Computed values

LiCO₂ in P2₁/c / r²SCAN / mean distance from the Li site to its 6 nearest neighbours: 2.175 Å
InLiP₂O₆ in C2 / PBE+D3(BJ) / mean distance from the Li site to its 6 nearest neighbours: 2.273 Å
LiCrO2 in C2/m / PBEsol / mean distance from the Li site to its 6 nearest neighbours: 2.098 Å
lithium copper ruthenium sulfide (LiCu₃Ru₂S₆) in C2/m / PBE / mean distance from the Li site to its 6 nearest neighbours: 2.708 Å
lithium bismuth chloride (LiBiCl₄) in C2/m / PBE+D3(BJ) / mean distance from the Li site to its 6 nearest neighbours: 2.618 Å